Calculated properties

triclinic CrMg5Si6O18 [#2], middle dopant pair by PBEsol (remark: doubtful: the cells may differ in a second way, such as a distortion that only some of them made, so their differences needn't come from the stated change) => defect pairing energy (negative when pairing is favourable) -0.059 eV
In4AlP4Sb [Cm], neutral In vacancy (site 2 of 4), 30-atom cell by PBE0 (remark: doubtful) => net spin magnetization integrated over the cell 1 Bohr magnetons